Computed values

| compound | system | functional | lattice constant a [Å] | mean distance from the doped site to its 14 nearest neighbours [Å] | change in volume per atom [%] |
|---|---|---|---|---|---|
| A15 Nb3Te | Mn-on-Nb substitution (MnNb), 1-in-24 replacement | r2SCAN | 5.262 | 3.054 | -0.350 |